Relaxed structures from a DFT study of an ordered monolayer of the phosphonic acid C2H7O3P (R-PO(OH)2 → RPO3H* + ½ H2, R = ethyl) on bare Rh(111)

They can include metastable forms, forms that only their symmetry keeps from distorting, and reference structures, such as a clean host or a free molecule. Many lattices were held, and may come from another functional. Learned potentials proposed many of the starting structures, and made any amorphous part.

A slab (4 C, 12 H, 6 O, 2 P and 28 Rh atoms), relaxed in rev-vdW-DF2 with the first 14 atoms held:
52
Lattice="-6.6964 -6.9591 0 4.0178 -2.3197 0 0 0 30" pbc="T T F"
Rh -2.678 -7.732 1
Rh -4.018 -5.413 1
Rh -1.339 -5.413 1
Rh -2.679 -3.093 1
Rh 0 -3.093 1
Rh 2.679 -3.093 1
Rh 1.339 -0.773 1
Rh -5.357 -6.186 3.187
Rh -2.678 -6.186 3.187
Rh 0 -6.186 3.187
Rh -1.339 -3.866 3.187
Rh 1.339 -3.866 3.187
Rh 0 -1.546 3.187
Rh 2.679 -1.546 3.187
Rh -0.003 -4.641 5.345
Rh -1.341 -2.317 5.347
Rh -6.693 -6.956 5.36
Rh -4.016 -6.953 5.379
Rh -1.336 -6.954 5.396
Rh -2.682 -4.641 5.364
Rh 1.35 -2.316 5.36
Rh -2.667 -7.732 7.535
Rh -2.673 -3.074 7.528
Rh -0.002 -3.099 7.468
Rh 2.655 -3.123 7.541
Rh 1.344 -0.792 7.529
Rh -4.02 -5.415 7.572
Rh -1.331 -5.401 7.554
O -3.906 -5.452 9.722
O -1.338 -5.111 9.743
O 2.747 -3.289 9.656
O 1.307 -0.768 9.677
O -2.821 -7.968 9.917
H -3.798 -7.665 9.947
H 0.151 -5.187 9.997
O -2.872 -3.13 9.977
P -0.039 -0.274 10.213
P -2.712 -4.695 10.284
H 0.773 -2.545 11.836
H -0.992 -2.433 11.975
C -0.014 -0.507 12.003
C -2.694 -4.828 12.09
H -1.865 -6.841 12.18
H -3.625 -6.78 12.346
C -0.048 -2.004 12.336
H -5.806 -6.973 12.395
H -1.797 -4.286 12.432
H 3.132 -2.305 12.433
H -3.567 -4.263 12.462
C -2.693 -6.263 12.617
H 0.028 -2.169 13.423
H -2.596 -6.277 13.713

A slab (4 C, 12 H, 6 O, 2 P and 28 Rh atoms), relaxed in rev-vdW-DF2 with the first 14 atoms held:
52
Lattice="-6.6964 -6.9591 0 4.0178 -2.3197 0 0 0 30" pbc="T T F"
Rh -2.678 -7.732 1
Rh -4.018 -5.413 1
Rh -1.339 -5.413 1
Rh -2.679 -3.093 1
Rh 0 -3.093 1
Rh 2.679 -3.093 1
Rh 1.339 -0.773 1
Rh -5.357 -6.186 3.187
Rh -2.678 -6.186 3.187
Rh 0 -6.186 3.187
Rh -1.339 -3.866 3.187
Rh 1.339 -3.866 3.187
Rh 0 -1.546 3.187
Rh 2.679 -1.546 3.187
Rh -0.003 -4.64 5.347
Rh -4.019 -6.952 5.374
Rh -1.335 -6.956 5.385
Rh -2.681 -4.64 5.364
Rh -1.343 -2.318 5.353
Rh 1.343 -2.316 5.353
Rh 0.001 0 5.376
Rh -2.67 -7.73 7.515
Rh -1.333 -5.407 7.539
Rh -2.668 -3.071 7.528
Rh -0.001 -3.089 7.468
Rh 2.675 -3.112 7.548
Rh -4.026 -5.423 7.581
Rh 1.342 -0.774 7.553
O 2.509 -3.169 9.649
O -3.898 -5.455 9.749
O -1.321 -5.138 9.709
O 1.417 -0.831 9.69
O -2.847 -3.141 9.834
H 0.176 -5.196 9.898
H -6.079 -6.462 10.121
O -2.788 -8.074 10.235
P -2.686 -4.693 10.25
P 2.457 -1.788 10.291
H -0.102 -2.375 11.54
H 0.868 -3.842 11.806
C 1.992 -1.994 12.028
C -2.578 -4.642 12.054
H -1.678 -6.628 12.22
C 0.701 -2.813 12.157
H -1.713 -3.988 12.259
H -3.47 -4.109 12.424
H -4.836 -7.944 12.452
H 2.832 -2.47 12.562
H -3.368 -6.553 12.725
C -2.42 -6.002 12.736
H 0.365 -2.847 13.206
H -2.112 -5.873 13.786

A slab (4 C, 12 H, 6 O, 2 P and 28 Rh atoms), relaxed in rev-vdW-DF2 with the first 14 atoms held:
52
Lattice="-6.6964 -6.9591 0 4.0178 -2.3197 0 0 0 30" pbc="T T F"
Rh -2.678 -7.732 1
Rh -4.018 -5.413 1
Rh -1.339 -5.413 1
Rh -2.679 -3.093 1
Rh 0 -3.093 1
Rh 2.679 -3.093 1
Rh 1.339 -0.773 1
Rh -5.357 -6.186 3.187
Rh -2.678 -6.186 3.187
Rh 0 -6.186 3.187
Rh -1.339 -3.866 3.187
Rh 1.339 -3.866 3.187
Rh 0 -1.546 3.187
Rh 2.679 -1.546 3.187
Rh -4.015 -6.958 5.376
Rh -1.337 -6.957 5.355
Rh -2.683 -4.637 5.37
Rh 0.004 -4.631 5.376
Rh -1.343 -2.323 5.354
Rh 1.336 -2.318 5.367
Rh 0.006 -0.004 5.356
Rh -2.681 -7.732 7.525
Rh -1.349 -5.417 7.489
Rh -2.693 -3.103 7.547
Rh 2.681 -3.088 7.477
Rh -4.022 -5.404 7.571
Rh 0.005 -3.088 7.571
Rh 1.341 -0.788 7.568
O -2.634 -3.207 9.623
O -5.2 -7.779 9.696
O -4.138 -5.392 9.677
O -0.062 -2.996 9.725
O -2.576 -8.019 10.131
H -3.318 -8.682 10.17
P -5.13 -6.369 10.287
H 1.464 -3.125 10.275
P -1.418 -2.671 10.364
O 2.418 -3.394 10.533
H -2.197 -5.314 11.31
H -0.432 -5.257 11.358
C -1.342 -4.938 11.89
C -1.413 -3.408 12.01
C -4.805 -6.473 12.062
H -3.741 -6.741 12.162
H 1.188 -1.537 12.43
H -4.922 -5.451 12.46
H -2.333 -3.083 12.526
H -0.559 -2.997 12.574
H -0.068 -0.296 12.66
C -5.695 -7.476 12.801
H -1.353 -5.401 12.891
H -5.481 -7.459 13.88

A slab (2 C, 6 H, 3 O, 1 P and 16 Rh atoms), relaxed in rev-vdW-DF2 with the first 8 atoms held:
28
Lattice="-2.6785 -4.6394 0 4.0178 -2.3197 0 0 0 30" pbc="T T F"
Rh 1.339 -5.413 1
Rh 0 -3.093 1
Rh 2.679 -3.093 1
Rh 1.339 -0.773 1
Rh -1.339 -3.866 3.187
Rh 1.339 -3.866 3.187
Rh 0 -1.547 3.187
Rh 2.679 -1.547 3.187
Rh 0.002 -4.645 5.348
Rh -1.334 -2.321 5.355
Rh 1.348 -2.32 5.366
Rh 0.006 -0.015 5.385
Rh 1.355 -5.407 7.493
Rh 0.003 -3.1 7.499
Rh -1.319 -5.394 7.557
Rh 2.686 -3.111 7.566
O -0.972 -5.344 9.631
O 2.545 -3.156 9.704
H -0.49 -1.898 10.285
P 1.705 -2.042 10.379
O 0.223 -2.577 10.567
H -2.219 -3.978 11.317
H 0.988 -4.739 11.556
C 1.095 -5.753 11.965
C 2.401 -1.795 12.024
H 2.45 -2.789 12.502
H 1.678 -1.193 12.6
H 1.533 -5.682 12.973

A slab (2 C, 6 H, 3 O, 1 P and 16 Rh atoms), relaxed in rev-vdW-DF2 with the first 8 atoms held:
28
Lattice="-2.6785 -4.6394 0 4.0178 -2.3197 0 0 0 30" pbc="T T F"
Rh 1.339 -5.413 1
Rh 0 -3.093 1
Rh 2.679 -3.093 1
Rh 1.339 -0.773 1
Rh -1.339 -3.866 3.187
Rh 1.339 -3.866 3.187
Rh 0 -1.547 3.187
Rh 2.679 -1.547 3.187
Rh 0.002 -4.643 5.352
Rh -1.336 -2.32 5.367
Rh 1.344 -2.333 5.374
Rh -0.001 0 5.362
Rh 1.334 -5.426 7.537
Rh 0.01 -3.101 7.528
Rh 1.345 -0.777 7.478
Rh 2.696 -3.071 7.567
O -0.18 -3.216 9.706
O 2.887 -3.124 9.714
O 1.358 -5.187 9.895
H 0.631 -4.458 9.94
P -1.221 -2.226 10.244
C -1.104 -2.229 12.047
H -0.667 -4.366 12.232
H -0.097 -1.854 12.296
H 1.635 -6.273 12.424
H 2.19 -3.806 12.425
C -1.359 -3.617 12.649
H -1.228 -3.6 13.741

A slab (2 C, 6 H, 3 O, 1 P and 16 Rh atoms), relaxed in rev-vdW-DF2 with the first 8 atoms held:
28
Lattice="-2.6785 -4.6394 0 4.0178 -2.3197 0 0 0 30" pbc="T T F"
Rh 1.339 -5.413 1
Rh 0 -3.093 1
Rh 2.679 -3.093 1
Rh 1.339 -0.773 1
Rh -1.339 -3.866 3.187
Rh 1.339 -3.866 3.187
Rh 0 -1.547 3.187
Rh 2.679 -1.547 3.187
Rh -1.336 -2.325 5.344
Rh 0.006 -4.654 5.388
Rh -2.668 -4.639 5.367
Rh 1.345 -2.32 5.356
Rh 0.017 -3.084 7.496
Rh 2.684 -3.096 7.492
Rh 1.362 -5.393 7.557
Rh 1.347 -0.791 7.575
O 1.797 -5.296 9.615
O 1.193 -0.831 9.716
P -2.205 -4.286 10.415
H 2.287 -1.796 10.376
O 3.008 -2.388 10.789
H -0.27 -3.84 11.658
C -1.316 -4.025 11.96
H 2.192 -4.25 12.267
H -1.333 -4.986 12.503
C 2.165 -5.199 12.822
H 1.132 -5.396 13.144
H -1.235 -2.767 13.727

A slab (2 C, 6 H, 3 O, 1 P and 16 Rh atoms), relaxed in rev-vdW-DF2 with the first 8 atoms held:
28
Lattice="2.6785 4.6394 0 -5.3571 0 0 0 0 30" pbc="T T F"
Rh -2.679 1.546 1
Rh 0 1.546 1
Rh -1.339 3.866 1
Rh 1.339 3.866 1
Rh -4.018 0.773 3.187
Rh -1.339 0.773 3.187
Rh -2.679 3.093 3.187
Rh 0 3.093 3.187
Rh -2.677 0 5.368
Rh -4.006 2.313 5.364
Rh -1.335 2.329 5.374
Rh -2.679 4.634 5.367
Rh 0.002 1.545 7.487
Rh 1.336 3.847 7.527
Rh -2.665 1.557 7.552
Rh -1.348 3.87 7.582
O -2.459 1.507 9.664
O -1.339 4.065 9.811
O 1.168 3.748 9.871
H 2.118 4 10.055
P -2.734 0.13 10.249
C -2.675 0.289 12.049
H -0.994 1.677 12.012
H -3.461 1.017 12.313
H 2.147 4.633 12.368
C -1.301 0.762 12.543
H -0.278 3.959 12.494
H -1.325 0.972 13.623

A slab (2 C, 6 H, 3 O, 1 P and 20 Rh atoms), relaxed in rev-vdW-DF2 with the first 10 atoms held:
32
Lattice="-5.3571 -4.6394 0 4.0178 -2.3197 0 0 0 30" pbc="T T F"
Rh -1.339 -5.413 1
Rh -2.679 -3.093 1
Rh 0 -3.093 1
Rh 2.679 -3.093 1
Rh 1.339 -0.773 1
Rh -4.018 -3.866 3.187
Rh -1.339 -3.866 3.187
Rh 1.339 -3.866 3.187
Rh 0 -1.547 3.187
Rh 2.679 -1.547 3.187
Rh -2.68 -4.637 5.339
Rh 0.002 -4.635 5.351
Rh -1.329 -2.313 5.391
Rh 1.337 -2.326 5.37
Rh -0.006 -0.007 5.359
Rh -4.006 -5.393 7.51
Rh -1.342 -5.418 7.502
Rh -2.687 -3.12 7.507
Rh -0.014 -3.117 7.568
Rh 2.693 -3.087 7.585
O 0.093 -3.423 9.643
O 2.646 -2.966 9.725
H 0.064 -0.94 10.31
P 1.264 -2.775 10.394
O 1.011 -1.216 10.578
H -1.807 -3.094 11.288
H -3.563 -3.136 11.517
C -2.625 -2.745 11.938
C 1.356 -3.531 12.028
H 2.254 -3.123 12.524
H 0.482 -3.183 12.602
H -2.488 -3.184 12.938

A slab (2 C, 6 H, 3 O, 1 P and 20 Rh atoms), relaxed in rev-vdW-DF2 with the first 10 atoms held:
32
Lattice="-5.3571 -4.6394 0 4.0178 -2.3197 0 0 0 30" pbc="T T F"
Rh -1.339 -5.413 1
Rh -2.679 -3.093 1
Rh 0 -3.093 1
Rh 2.679 -3.093 1
Rh 1.339 -0.773 1
Rh -4.018 -3.866 3.187
Rh -1.339 -3.866 3.187
Rh 1.339 -3.866 3.187
Rh 0 -1.547 3.187
Rh 2.679 -1.547 3.187
Rh -1.346 -2.319 5.345
Rh 1.34 -2.313 5.349
Rh -5.345 -4.633 5.385
Rh -2.68 -4.643 5.371
Rh -0.003 -4.645 5.36
Rh -2.664 -3.069 7.541
Rh 0.004 -3.087 7.492
Rh 2.674 -3.113 7.499
Rh -1.329 -5.412 7.553
Rh 1.322 -0.801 7.578
O -1.34 -5.231 9.713
O 1.451 -0.977 9.713
H 0.145 -5.336 10.028
O -2.877 -3.273 10.048
P -2.716 -4.858 10.288
C -2.654 -5.106 12.075
H -2.558 -6.193 12.232
H -0.535 -4.651 12.382
H -3.639 -4.81 12.473
H -1.609 -3.25 12.558
C -1.52 -4.329 12.754
H -1.542 -4.485 13.842

A slab (2 C, 6 H, 3 O, 1 P and 20 Rh atoms), relaxed in rev-vdW-DF2 with the first 10 atoms held:
32
Lattice="-5.3571 -4.6394 0 4.0178 -2.3197 0 0 0 30" pbc="T T F"
Rh -1.339 -5.413 1
Rh -2.679 -3.093 1
Rh 0 -3.093 1
Rh 2.679 -3.093 1
Rh 1.339 -0.773 1
Rh -4.018 -3.866 3.187
Rh -1.339 -3.866 3.187
Rh 1.339 -3.866 3.187
Rh 0 -1.547 3.187
Rh 2.679 -1.547 3.187
Rh -2.685 -4.64 5.338
Rh 0.001 -4.636 5.355
Rh -1.337 -2.315 5.371
Rh 1.332 -2.333 5.392
Rh 4.008 -2.324 5.355
Rh -4.001 -5.388 7.507
Rh -1.339 -5.408 7.502
Rh -2.693 -3.107 7.506
Rh -0.009 -3.105 7.575
Rh 2.688 -3.07 7.586
O -0.365 -3.201 9.647
O 2.835 -3.051 9.72
H 1.799 -2.01 10.363
P -0.398 -1.871 10.415
O 1.082 -1.375 10.711
H -2.275 -2.338 11.732
C -1.222 -2.136 11.994
H -0.664 -4.222 12.287
H -1.197 -1.174 12.534
C -0.643 -3.27 12.84
H 0.396 -3.059 13.132
H -1.233 -3.397 13.76
